DFT results

| Formula | Space group | Theory | Result |
|---|---|---|---|
| hexagonal BaVSe3 | - | r2SCAN meta-GGA | total magnetic moment per atom 0.20 μB per atom |
| TiW3P4 | Pm, No. 6 | r2SCAN meta-GGA | total magnetic moment per atom 0.00 μB per atom |
| CaHfMoH6 | F-43m, No. 216 | r2SCAN meta-GGA | mass per unit volume 6.43 g cm⁻³; signed distance to the hull of all other phases (positive above) 22 meV/atom |
| SrPd3B2 | P6/mmm, No. 191 | GGA-PBEsol | volume per atom 14.0 Å³/atom |